DFT results

compound & symmetry & case & method & remark & result \\
\hline
6-atom Sn cluster on the bare, p(2×2)-reconstructed Si(100) surface with buckled dimers & - & minimum-energy configuration found, non-reacted with the surface & rev-vdW-DF2 & the same calculation in r2SCAN+rVV10 missed its lab check; may include a change of the surface itself; a larger cell may hold a lower, longer shape; the flat form isn't level & energy per atom to break the cluster up completely into isolated adatoms on the surface 0.32 eV; reaction energy for cluster(N) → cluster(N−1) + isolated adatom, all adsorbed -0.06 eV \\
a single Sb adatom at a B step (with a triangular microfacet) of Pt(111) & - & - & transition-state theory on PBEsol & the same calculation in r2SCAN+rVV10 missed its lab check on barriers; the prefactor is assumed, and may be tenfold off & step-down rate per path via exchange with a step-edge atom at 25 °C 4.4 s⁻¹; step-down rate per path via exchange with a step-edge atom at 100 °C 1000 s⁻¹; step-down rate per path via exchange with a step-edge atom at 250 °C 490000 s⁻¹; step-down rate per path via exchange with a step-edge atom at 400 °C 1.5e+07 s⁻¹ \\
initially bare Ir(100), after adsorbing 0.9 O per nm² & - & reaction 1/2 O2(g) → O(surface), 1.18 nm² cell & RPBE//r2SCAN+rVV10 & r2SCAN+rVV10 missed its lab check & mean energy change of the reaction on going from zero to this coverage -1.64 eV \\
SiCl$_{3}$F(ads) → SiCl$_{3}$(ads) + F(ads) on clean Si-terminated ZrSi$_{2}$(021), axes c < a < b & - & - & optB88-vdW//rev-vdW-DF2 & not checked against measurements & ΔE$_{r}$ (each adsorbed species calculated separately) -0.97 eV \\
reaction Si3H8* → SiH3SiH2* + SiH3* on Si-terminated tetragonal MoSi2(112) precovered with 3.6 (Cp) per nm² & - & 1.65 nm² of surface per periodic cell & optB88-vdW//rev-vdW-DF2 & the same calculation in rev-vdW-DF2 missed its lab check on clean surfaces' barriers; the layer rearranges into a higher form than its reference, and a lower one may exist; the barrier may be too high, as the path starts above the reactants' lowest state; the search may have missed a lower arrangement of the layer & E$_{a}$,rev (from separately adsorbed products) 1.49 eV \\
the reaction Al(iPr-amd)(C2H5)* → Al(iPr-amd)* + C2H5* on Al/Cu-terminated θ-CuAl2(101) & - & iPr-amd: N,N'-diisopropylacetamidinate & harmonic transition-state theory on RPBE//rev-vdW-DF2 & - & log10(k$_{1}$/s⁻¹), forward step, T = 200 °C 8.7; log10(k$_{1}$/s⁻¹), forward step, T = 300 °C 9.5; log10(k$_{1}$/s⁻¹), forward step, T = 400 °C 10.1; log10(k$_{rev}$/s⁻¹) at 300 °C, per site at unit coverages 6.4 \\
InAlP$_{2}$ in space group P-4m2 doped to 1.4×10²¹ cm⁻³ with S on the P sublattice (6.25% of sites) & - & ordered alloy, neutral dopants in a periodic supercell, undoped r2SCAN lattice parameters, without SOC & HSE06 on r2SCAN geometries & not checked against measurements; the Fermi level is uncertain; the sampled k-points may miss some valleys & ε$_{F}$ − ε$_{c}$ 0.416 eV \\
amorphous oxide with a metal composition of In:Ga:Zn = 1:2:1 & - & In atom (bonded to 5 O at 2.07 to 2.27 Å), sample 5, generated by quenching, no defect introduced & DFT-r2SCAN & such values missed their lab check, which had only other elements; a learned potential made the glass & ¹¹⁵In quadrupole coupling C_Q (eQV_zz/h) 178 MHz; EFG tensor asymmetry 0.49 \\
zinc-blende AlP & F-43m & Ru on Al's site, charge +1, no free-carrier scattering, 1e20 defects/cm³ & HSE06 (partly with r2SCAN force constants) + T-matrix and Boltzmann transport & the same calculation in r2SCAN missed its lab check on dopants that give free carriers & κ$_{lat}$ at 300 K with the defects modeled as pure mass disorder 50.5 W m-1 K-1 \\
amorphous oxide with a metal composition of In:Ga:Zn = 5:1:6 & - & Zn atom (bonded to 4 O; to 5 O without the defect; 2.25 Å from the defect) at interstitial H (charge -1; as a hydroxyl; nearest metals Zn at 2.2 Å, Zn at 2.4 Å, In at 2.5 Å, Zn at 2.7 Å and In at 2.7 Å) & DFT-r2SCAN & such values missed their lab check; a learned potential made the glass; it may ionize in a larger cell; metals trap two of the electrons, and in HSE06 such forms are almost never as stable as charge +1 & ⁶⁷Zn quadrupole coupling constant (C_Q) 21.3 MHz; EFG tensor asymmetry 0.81 \\
fluorinated wurtzite ZnO (10$\bar{1}$0) surface with an F coverage of 11.9 nm⁻² & - & ligand transfer F* + SiHCl3 → Cl* + SiHFCl2, which hands Cl to a top Zn atom (originally bonded to 4 F and 1 O), simulation cell with a 1.34 nm² cross-section parallel to the surface & rev-vdW-DF2//r2SCAN+rVV10 & not checked against measurements; the ligand ends on another atom; the surface is metastable, as it has a lower form & overall reaction energy, separated reactants to separated products -1.01 eV \\
alpha-Al2O3 & R-3c & B on O's site & DFT-r2SCAN & - & unpaired-spin count for q = +4 1 \\
wurtzite gallium nitride & - & Ge-Mn pair (Ge$_{Ga}$–Mn$_{Ga}$), charge 0, spin 5/2, about C1 symmetry, nucleus: Mn with 4 N at 2.06 to 2.11 Å, part of the defect and with the most spin & r2SCAN on HSE06 geometries & not checked against measurements & manganese-55 quadrupolar coupling constant 16.5 MHz \\
amorphous InGaZnO4 (cooled at 3 K/ps) & - & O atom (neighbours Ga at 1.85 Å (which has 2 O), Zn at 2.00 Å (4 O), In at 2.20 Å (6 O), In at 2.36 Å (6 O); 3.06 Å from the defect) at an O vacancy holding one H (charge 0; as H on metal; the missing O was bonded to 2 In and 1 Ga; nearest metals Ga at 1.7 Å, In at 2.0 Å, In at 2.4 Å, Ga at 3.3 Å and Zn at 3.4 Å) & LAK on r2SCAN geometries & not checked against measurements; a learned potential made the glass; it may ionize in a larger cell; this form is never the stable one in HSE06 & ¹⁷O Fermi contact term -50.0 MHz; principal value of A(¹⁷O) with the smallest magnitude -40.5 MHz; ¹⁷O hyperfine tensor eigenvalue of second-largest magnitude -40.8 MHz; largest-magnitude principal value of the ¹⁷O hyperfine tensor -68.8 MHz \\
amorphous oxide with a metal composition of In:Ga:Zn = 4:1:1 & - & O atom (bonded to 4 In; 3.19 Å from the defect) at interstitial H (charge +1; as a hydroxyl; nearest metals In at 2.7 Å, Zn at 2.7 Å, Zn at 2.8 Å, In at 2.8 Å and In at 2.9 Å) & HSE06 on r2SCAN geometries & such values missed their lab check; a learned potential made the glass & ¹⁷O quadrupolar coupling constant C_Q -3.15 MHz \\
an extra Al atom in amorphous Ta40W35Si25 & - & relaxed from the largest voids, mean over sites & DFT-r2SCAN & this method missed its lab check; a learned potential made the glass; some hops end in hardly any well; other atoms move most in some hops; some hops don't start from their lowest state; an estimate, as the glass settled further at some sites; the glass settled further at some sites; single hops understate the barrier to diffusion & E$_{sol}$(TS) of the lowest-barrier hop, ref. bulk Al 1.85 eV \\
grain boundary diffusion of Mg along the Σ5 (210)[001] symmetric tilt grain boundary in fcc Cu & - & - & DFT-PBEsol & the same calculation in r2SCAN missed its lab check & ΔE for moving the solute from its most stable bulk Cu site to the segregation site (negative = downhill) -0.76 eV \\
gas-phase formation of Sn(CH$_{3}$CH$_{2}$O)(CH$_{3}$)$_{3}$ and CH$_{4}$ from Sn(CH$_{3}$)$_{4}$ and CH$_{3}$CH$_{2}$OH by protonolysis & - & - & ωB97M-V//ωB97X-D3(BJ) & - & κ$_{Eckart}$ (highest TS, 100 °C) 3.1; κ$_{Eckart}$ (highest TS, 200 °C) 1.9; κ$_{Eckart}$ (highest TS, 300 °C) 1.5; κ$_{Eckart}$ (highest TS, 400 °C) 1.4 \\
amorphous oxide with a metal composition of In:Ga:Zn = 1:4:1 & - & Ga atom (bonded to 5 O; 3.37 Å from the defect) at an O vacancy holding one H (charge +1; as H on metal; the missing O was bonded to 1 In, 2 Ga and 1 Zn; nearest metals Ga at 1.8 Å, In at 2.3 Å, Ga at 2.8 Å, Zn at 2.9 Å and Zn at 3.2 Å) & LAK on r2SCAN geometries & such values missed their lab check; a learned potential made the glass & gallium-71 quadrupolar coupling C_Q -11.5 MHz \\
bare W(110) & - & surface W atom (bonded to H and 10 W; level with the adsorbate-free surface's top heavy atom; one of 3 alike) beside reacted SiH2 (split into Si (on W) and 2 × H (on W)), coverage 0.88 per nm² & RPBE ΔSCF on r2SCAN+rVV10 geometries & its lab check passed, but had no case like this; other products may be lower & W 4f7/2 core-level binding energy relative to E$_{F}$ (calibrated against one experimental peak) 31.18 eV; W 4f7/2 chemical shift referenced to the substrate's own W 4f7/2 line -0.21 eV \\
amorphous oxide of In and Ga in the atomic ratio 1:1 & - & In atom (neighbours O at 2.04, 2.13, 2.13, 2.16 and 2.24 Å; H at 2.14 Å; nearest metal In at 3.05 Å; 2.14 Å from the defect) at an O vacancy holding one H (charge 0; as H on metal; the missing O was bonded to 3 In and 1 Ga; nearest metals Ga at 1.7 Å, In at 2.2 Å, In at 2.7 Å, In at 2.8 Å and Ga at 3.5 Å) & DFT-r2SCAN & not checked against measurements; a learned potential made the glass; this method's Ga and In couplings were 30 to 70% too small in two measured radicals; the isotropic part lacks core polarization; this form is never the stable one in HSE06 & Fermi contact term for ¹¹⁵In 113 MHz; ¹¹⁵In HFCC (smallest-magnitude principal component) 105 MHz; ¹¹⁵In hyperfine coupling tensor principal component (intermediate in magnitude) 106 MHz; A$_{max}$(¹¹⁵In) (hyperfine principal value of largest magnitude) 127 MHz \\
the reaction Al(CH3)(Cp)* → Al(Cp)* + CH3* on Al-terminated Ni2Al3(10-11) & - & - & RPBE//rev-vdW-DF2 & the barrier may be too low, as DFT didn't follow the whole path & activation barrier relative to the adsorbed reactant 0.07 eV \\
amorphous phase of GeSe & - & reaction Ge-Se + HCl → Ge-Cl + H-Se of one molecule with one Ge-Se bond, one representative reaction site, 2.4 Å bond, target Ge linked to 2 Se and 2 Ge, leaving-group Se linked to 2 Ge at 96° to that bond & r2SCAN+rVV10 & barely checked against measurements; a learned potential made the glass; other bonds change too; probably about 0.2 eV too low, to judge by coupled cluster on molecules; the highest of 2 saddles; the attacked bond doesn't fully break & reaction barrier measured from the free molecule and the empty glass 1.21 eV; transition-state energy above the molecule's lowest state beside the bond 1.16 eV \\
anatase titanium dioxide & I4$_{1}$/amd, no. 141 & Co-on-Ti substitution (Co$_{Ti}$), charge -1, spin 2, about Cs symmetry, nucleus: O with 1 Co at 1.88 Å and 2 Ti at 1.92 to 1.97 Å, 1.88 Å from the atom with the most spin & r2SCAN on HSE06 geometries & in a test radical the isotropic part was over 25% off the all-electron value & a$_{iso}$(¹⁷O) -22.0 MHz; anisotropic ¹⁷O hyperfine coupling constant b (A∥ = a + 2b) -3.27 MHz \\